Calculated properties

formula; space group; system; method; remark; result
bixbyite indium(III) oxide; -; defect pair of Ga incorporated on the In sublattice and an O self-interstitial (Ga_In–Oᵢ), charge 0, C1 symmetry, local vibrational mode: the only one, mainly a stretch of O-O; HSE06 at r2SCAN's lattice; its lab check passed, but had no case like this; harmonic wavenumber 1003 1/cm
bare Ru(0001); -; "band of the C-C stretch of CH bonded to two C and Ru (the 2nd highest in wavenumber of 4 such; one mode per cell) at the reacting site after the step aniline → NHPh* + H* (aniline dissociates at a bond to H), 1.0 nm² cell"; rev-vdW-DF2; "such values missed their lab check in r2SCAN+rVV10; the product may have lower forms"; harmonic wavenumber 1335 1/cm
amorphous SiO2 with 4.1 OH per nm²; -; band of the antisymmetric Si-O stretch of O bonded to two Si (one mode per cell) at the reacting site after the step O-H* + SiMe3Cl → O-SiMe3* + HCl, 1.5 nm² cell; rev-vdW-DF2; "such values missed their lab check in r2SCAN+rVV10; one small patch, and a learned potential made the glass; the product may have lower forms"; harmonic wavenumber 1096 1/cm
β-Si₃N₄(0001) functionalized with NH₂ at 6.0/nm² and NH at 6.0/nm²; -; band of the symmetric Hf-O stretch of O bonded to C and Hf (one mode per cell) at the reacting site after the step N-H* + Hf(OMe)4 → N-Hf(OMe)3* + MeOH, 1.5 nm² per periodic cell; GGA-PBEsol; "such values missed their lab check in r2SCAN+rVV10; the product may have lower forms; less sure, as it couples to atoms that were held"; harmonic wavenumber 474 1/cm
gaseous NiF2⁻; -; doublet, anion of: nickel difluoride; ωB97X-D3(BJ); -; "harmonic frequency 1 of 4 (lowest to highest) 136 1/cm; harmonic frequency 2 of 4 (lowest to highest) 190 1/cm; harmonic frequency 3 of 4 (lowest to highest) 472 1/cm; harmonic frequency 4 of 4 (lowest to highest) 599 1/cm"
clean (111) surface of copper; -; "band of the twist of CH2 bonded to C and S (mixed with the rock of CH3 bonded to C; the lower in wavenumber of 2 such; one mode per cell) at the reacting site after the step EtSH → SEt* + H* (EtSH dissociates at a bond to H), 0.9 nm² per periodic cell"; rev-vdW-DF2; "such values missed their lab check in r2SCAN+rVV10; the product may have lower forms"; harmonic wavenumber 976 1/cm
H-passivated Si₀.₅Ge₀.₅(100)-2×1 surface with one H atom per dimer atom; -; gain peak (mostly the symmetric C-H stretch of CH3 bonded to N) in the infrared difference spectrum (after less before, reacting groups only, field normal to the surface, 20 cm-1 line width) of the step Si-H* + Hf(NMe2)4 → Si-Hf(NMe2)3* + HNMe2, 1.2 nm² per periodic cell; r2SCAN+rVV10; "one random arrangement of the alloy; the product may have lower forms"; harmonic wavenumber 2944 1/cm
Si(001)-2×1 surface without adsorbates; -; band of the rock of PH2 bonded to Si (one mode per cell) at the reacting site after the step PH3(g) → PH2* + H* (at the two atoms of one dimer (bare Si and bare C)), 2.4 nm² per periodic cell; GGA-PBEsol; the product may have lower forms; harmonic wavenumber 659 1/cm
hydroxylated (1̄11) surface of monoclinic HfO₂ with 2.3 terminal OH/nm² and 2.3 bridging OH/nm²; -; band of the O-H stretch of OH bonded to Hf (one mode per cell) at the reacting site before the step OH* + CF3COOH → O2CCF3* + H2O, 1.3 nm² per periodic cell; r2SCAN+rVV10; such values missed their lab check in r2SCAN+rVV10; "harmonic wavenumber 3809 1/cm; anharmonic wavenumber ν̃_anh (Morse approximation) 3623 1/cm; ω_harm (D in place of H) 2772 1/cm"
4H-silicon carbide; -; defect pair of antisite C on the Si sublattice and antisite C on the Si sublattice (C_Si–C_Si), 4H polytype, charge +2, C1 symmetry, local vibrational mode: the highest of 4 found about its light atoms, mainly a stretch of C-C; PBEsol at r2SCAN's lattice; "the structure may be metastable in r2SCAN; the structure changed as it relaxed; further local modes may be missing"; harmonic wavenumber 1054 1/cm
HfZrO4; Pc; C on O's site next to interstitial H, polar orthorhombic phase, Hf and Zr in alternate (001) planes, charge +1, at a 3-fold site of O, C1 symmetry, local vibrational mode: the 3rd highest of 4, a bend or wag of H across its bond to C; PBEsol at r2SCAN's lattice; the structure may be metastable in r2SCAN; harmonic wavenumber 836 1/cm
beta-gallium(III) oxide; -; defect pair of C incorporated on the O sublattice and C incorporated on the O sublattice (C_O–C_O), charge -1, at a 3-fold site of O, Ci but nearly C2h symmetry, local vibrational mode: the only one, mainly a stretch of C-C; PBEsol at r2SCAN's lattice; its lab check passed, but had no case like this; harmonic wavenumber 1123 1/cm
wurtzite ZnO; P63mc; vacancy of Zn next to interstitial H, charge -1, Cs symmetry, local vibrational mode: the 4th highest of 5 found about its light atoms, mostly of atoms other than the defect's H, in a phonon gap; r²SCAN; "its lab check passed, but had no case like this; further local modes may be missing"; "harmonic wavenumber 364 1/cm; harmonic vibrational frequency of the deuterated defect (H → D) 357 1/cm; ω_harm (¹⁶O→¹⁸O, one O at 0.98 Å from defect H) 351 1/cm"
hydroxyl-terminated α-Al₂O₃(0001) (15.3 μ-OH/nm²); -; "band of the bend of OH bonded to two Al (the higher in wavenumber of 2 such; 21 modes per cell), 1.4 nm² per periodic cell"; GGA-PBEsol; such values missed their lab check in r2SCAN+rVV10; mean harmonic wavenumber weighted by IR intensity 905 1/cm
wurtzite GaN; P63mc; Si on N's site, charge 0, Cs but nearly C3v symmetry, local vibrational mode: the 3rd highest of 3, in a phonon gap; PBEsol at r2SCAN's lattice; its lab check passed, but had no case like this; harmonic wavenumber 394 1/cm
TiN(111), with a full layer of NH in the places of the next N; -; "band of the skeletal bend at NH bonded to three Ti (mixed with the antisymmetric Ti-N stretch of NH bonded to three Ti; Ti-N stretch of NH bonded to three Ti; 21 modes per cell), 0.9 nm² per periodic cell"; r2SCAN+rVV10; "such values missed their lab check in r2SCAN+rVV10; an idealized termination; less sure, as it couples to atoms that were held"; "mean harmonic wavenumber weighted by IR intensity 466 1/cm; ω_harm (D in place of H) 442 1/cm"
gaseous WCl3⁺; -; triplet, cation of: tungsten trichloride; ωB97X-D3(BJ); a ground state's spin is unsure; "harmonic frequency 1 of 6 (lowest to highest) 40 1/cm; harmonic frequency 2 of 6 (lowest to highest) 50 1/cm; harmonic frequency 3 of 6 (lowest to highest) 110 1/cm; harmonic frequency 4 of 6 (lowest to highest) 465 1/cm; harmonic frequency 5 of 6 (lowest to highest) 469 1/cm; harmonic frequency 6 of 6 (lowest to highest) 488 1/cm"
hafnon (hafnium silicate); -; defect pair of B incorporated on the Si sublattice and F incorporated on the O sublattice (B_Si–F_O), charge 0, Cs symmetry, local vibrational mode: the 3rd highest of 3, in a phonon gap; RPBE at r2SCAN's lattice; its lab check passed, but had no case like this; harmonic wavenumber 700 1/cm
fluorinated hexagonal La2O3(0001), with 15.0 F per nm²; -; "band of the skeletal bend at La bonded to five F and three O (mixed with the antisymmetric La-F stretch of F bonded to three La; skeletal bend at La bonded to six F and two O; the lower in wavenumber of 2 such; one mode per cell), 1.2 nm² per periodic cell"; r2SCAN+rVV10; "such values missed their lab check in r2SCAN+rVV10; one of several forms of this termination"; harmonic wavenumber 443 1/cm
bare AlN(10-10); -; gain peak (mostly the umbrella of CH3 bonded to Al and Si) in the infrared difference spectrum (after less before, reacting groups only, field normal to the surface, 20 cm-1 line width) of the step SiMe3(NMe2) → SiMe3* + NMe2*, 0.9 nm² per periodic cell; r2SCAN+rVV10; the product may have lower forms; harmonic wavenumber 1277 1/cm
gaseous SiFI2⁻; -; singlet, anion of: fluorodiiodosilyl radical; ωB97X-D3(BJ); -; "harmonic frequency 1 of 6 (lowest to highest) 68 1/cm; harmonic frequency 2 of 6 (lowest to highest) 156 1/cm; harmonic frequency 3 of 6 (lowest to highest) 182 1/cm; harmonic frequency 4 of 6 (lowest to highest) 297 1/cm; harmonic frequency 5 of 6 (lowest to highest) 327 1/cm; harmonic frequency 6 of 6 (lowest to highest) 758 1/cm"
gaseous CoS2⁻; -; quintet, anion of: cobalt disulfide; ωB97X-D3(BJ); a ground state's spin is unsure; "harmonic frequency 1 of 4 (lowest to highest) 63 1/cm; harmonic frequency 2 of 4 (lowest to highest) 63 1/cm; harmonic frequency 3 of 4 (lowest to highest) 422 1/cm; harmonic frequency 4 of 4 (lowest to highest) 568 1/cm"